Calculated properties

BaScPt2Al (I-4m2) by r2SCAN → (ρλ)_max (worst transport axis) 22.5 ×10⁻¹⁶ Ω m²
BaIn2Sn8 (C2/m) by r2SCAN → (ρλ)_max (worst transport axis) 38.0 ×10⁻¹⁶ Ω m²
La2PtGa10 (I4/mmm) by r2SCAN → (ρλ)_max (worst transport axis) 51.6 ×10⁻¹⁶ Ω m²
Y3NiIn5 (P-62m) by r2SCAN → (ρλ)_max (worst transport axis) 49.6 ×10⁻¹⁶ Ω m²
InSn4Te5 (Immm) by r²SCAN+rVV10 → (ρλ)_max (worst transport axis) 44.9 ×10⁻¹⁶ Ω m²
Sc4SbTe2Se (P2/m) by r2SCAN → (ρλ)_max (worst transport axis) 29.2 ×10⁻¹⁶ Ω m²
PbCr5S8 (C2/m) by r2SCAN → (ρλ)_max (worst transport axis) 495 ×10⁻¹⁶ Ω m²
Ti3N2 (P-3m1) by r2SCAN → (ρλ)_max (worst transport axis) 12.4 ×10⁻¹⁶ Ω m², spin polarisation of the current 6 %
La2CuAu2 (C2/m) by r2SCAN → (ρλ)_max (worst transport axis) 22.4 ×10⁻¹⁶ Ω m²
Y7Co2S2 (Imm2) by r2SCAN → (ρλ)_max (worst transport axis) 136 ×10⁻¹⁶ Ω m²
La6Pt3Te (P21/m) by r2SCAN → (ρλ)_max (worst transport axis) 63.0 ×10⁻¹⁶ Ω m²
Ti6Co2Rh (Immm) by r2SCAN → (ρλ)_max (worst transport axis) 26.9 ×10⁻¹⁶ Ω m², spin polarisation of the current 2 %